{"formula": "bare Ni(111)", "case": "ordered monolayer of the phosphonic acid C10H6F17O3P (R-PO(OH)2 → RPO3H* + ½ H2, R = 1H,1H,2H,2H-perfluorodecyl), 2.75 molecules per nm², 1 per cell", "xc": "rev-vdW-DF2", "remark": "not checked against measurements; uncertain by about 0.2 μB", "change in the ferromagnetic slab's spin magnetic moment on monolayer formation [μB per molecule]": 0.1}